DFT results

With r²SCAN, we obtain for Sc3Zr2TiCo6 (Cmmm) (+1.2% biaxial strain in the (001) plane) (remark: doubtful) a longest Ti–neighbour distance in the first coordination sphere of 2.690 angstrom.
With GGA-PBEsol, we obtain for ZrTi3Si4 (Pm) a K_0 of 154 GPa.
Calculations on Ba3SiO (#74) (at p = 3 GPa) with MACE-MPA-0+D3(BJ) (machine-learned potential) yield a cell volume per atom of 28.5 Å³ per atom.
With r²SCAN, we obtain for Al3Fe3Pt2RuTi3 (#44) (remark: doubtful) an energy relative to the composition-weighted average of TiRuFeAl and TiPtFeAl in their F-43m forms of -31.41 meV/atom, a Poisson's ratio ν_H in the Hill approximation of 0.248, a polycrystalline longitudinal sound velocity of 6.025 km s⁻¹, a S-wave velocity of the polycrystalline material of 3.487 km s⁻¹ and a θ_D from the mean sound velocity of 484.4 K.
Calculations on Zn2SrBa2 (#164) with MACE-MPA-0 (machine-learned potential) (remark: without LO-TO splitting) yield an ω_max(Γ) of 96 cm⁻¹.
Calculations on Fr2WOCl5 (I4mm) (at 4 GPa) with r²SCAN+SOC yield a cell volume per atom of 26.0 Å³ per atom.
With DFT-LDA, we obtain for Ir2ZrCa (#123) (biaxially strained by -1.5% in the (001) plane) (remark: doubtful) a mean density of states in a window of roughly ±0.2 eV centred on E_F of 0.366 states/eV per atom and an average Fermi velocity of 6.113 10⁵ m/s.
Calculations on Ga3Sc2La (#123) (biaxially strained by -0.8% in the (001) plane) with r²SCAN (remark: without LO-TO splitting) yield an ω_max(Γ) of 230 cm⁻¹.
Calculations on CdAsS2Br (#12) with DFT-LDA yield a minimum optical phonon frequency ω_min at the Γ point (imaginary modes negative) of 11.45 cm⁻¹.
With r²SCAN, we obtain for Mg4Se3Te (Cm) (+0.5% uniaxial strain along [010]) a static relative permittivity of 7.0.
With BEEF-vdW, we obtain for AlGaAg2Sr (#44) (using the SrAg2GaSn cell parameters) a mean density of states in a window of roughly ±0.2 eV centred on E_F of 0.471 states/eV per atom.
Calculations on Ca2MgTe3 (P-3m1) with GGA-PBEsol (remark: without LO-TO splitting) yield an ω_max(Γ) of 244 cm⁻¹.
With DD-RSH-CAM, we obtain for AuBa2Sb (#166) a calculated lowest direct band-gap energy E_dir of 1.234 eV.
Calculations on Ag2LaSrAs2 (#164) with HSE yield a minimum optical phonon frequency ω_min at the Γ point (imaginary modes negative) of 74.44 cm⁻¹.
With DFT-LDA, we obtain for Ga6Ir2CeLa (#38) a calculated bandgap energy of 0.00 eV.
Calculations on Ba2Te2SeS (#1) (biaxially strained by -2.4% in the (001) plane) with PET-OMat-S (machine-learned potential) (remark: without LO-TO splitting) yield an ω_max(Γ) of 283 cm⁻¹.
With DFT-LDA, we obtain for BeZnGe2N4 (I-4) (remark: doubtful: it includes the strain energy of another functional's geometry) an E_form of -0.67 eV atom⁻¹.
With PET-MAD-S 1.6 (machine-learned potential), we obtain for PbHf2C (#194) (biaxially strained by +1.5% in the (0001) plane) a minimum optical phonon frequency ω_min at the Γ point (imaginary modes negative) of 43.80 cm⁻¹.
Calculations on ScGa2AlN4 (P-4m2) with r²SCAN yield an E_form of -1.16 eV atom⁻¹.
Calculations on SnS2 (#227) with PET-OMAD-S (machine-learned potential) yield a VRH shear modulus G of 29.33 GPa, an aggregate Young's modulus Y (VRH) of 71.15 GPa, an elastic stiffness c11 of 69.28 GPa, an elastic stiffness c12 of 27.30 GPa, an elastic stiffness c44 of 36.71 GPa and a Poisson's ratio ν_H in the Hill approximation of 0.213.
Calculations on AlZr2N (#166) with r²SCAN yield a mean density of states in a window of roughly ±0.2 eV centred on E_F of 0.357 states/eV per atom and an average Fermi velocity of 4.979 10⁵ m/s.
With r²SCAN, we obtain for CuNa2As (#63) (+2% uniaxial deformation along [001], cell otherwise fixed) (remark: without LO-TO splitting) an ω_max(Γ) of 290 cm⁻¹.
With r²SCAN-L, we obtain for GaInW2O8 (#44) (at p = 6 GPa) a mean density of states in a window of roughly ±0.4 eV centred on E_F of 0.447 states/eV per atom.
Calculations on AlCo (#191) with r²SCAN (remark: without LO-TO splitting) yield an ω_max(Γ) of 398 cm⁻¹.
Calculations on Cd2AgSc (#225) (biaxially strained by +0.8% in the (111) plane) with SevenNet-l3i5 (machine-learned potential) yield a strain energy per atom of 0.885 meV/atom and a direction-averaged in-plane stress σ_ip (positive for tension) of 0.865 GPa.
With DD-PBE0+SOC, we obtain for MgCs2I2Cl2 (#139) a calculated bandgap energy of 5.45 eV.
With optB88-vdW, we obtain for Au4CaBaSi4 (#65) a mean density of states in a window of roughly ±0.4 eV centred on E_F of 0.334 states/eV per atom.
Calculations on CdAu5 (#189) with r²SCAN yield an electron-phonon resistivity at 300 K of 5.5 μΩ cm.
Calculations on HfRuIrGa (F-43m) with GGA-PBEsol yield a cell volume per atom of 15.1 Å³ per atom.
With r²SCAN, we obtain for Cd2GeSiN4 (I-4) (on the lattice of Zn2GeSiN4) (remark: without LO-TO splitting) an ω_max(Γ) of 1012 cm⁻¹.
Calculations on Al8AgTi2 (#123) with EAM (force field) yield a cell volume per atom of 17.9 Å³ per atom.
Calculations on AlCa2Si3 (#44) with HISS yield a calculated bandgap energy of 0.00 eV.